Computed values

When Ag2ZnSnOTe3 (Cm) is calculated with PBEsol, the reflectance at 589 nm is 29.91 %, the refractive index at 589 nm is 2.999, the extinction coefficient at 589 nm is 1.059, the refractive index at 193 nm is 1.429 and the extinction coefficient at 193 nm is 2.083.

When monoclinic Sn3SSeTe (C2/m) (C2 order with 57% unlike pairs) is calculated with r2SCAN+rVV10 (remark: doubtful: it includes the strain energy of another functional's geometry), the energy relative to the Imm2 order is -7.087 meV/atom.